DFT results

Within RPBE ΔSCF on r2SCAN+rVV10 geometries, a surface Ir atom (bonded to 9 Ir, and to Zr of the adsorbate; level with the adsorbate-free surface's top heavy atom; one of 2 alike) beside intact adsorbed Zr(NEtMe)4 on clean Ir(111) (at a coverage of 0.63/nm²) (remark: its lab check passed, but had no case like this) is found to have a binding energy of the Ir 4f7/2 photoemission line (zero at the Fermi level, calibrated using one measured line) of 60.28 eV and an Ir 4f7/2 CLS relative to the substrate component of -0.53 eV.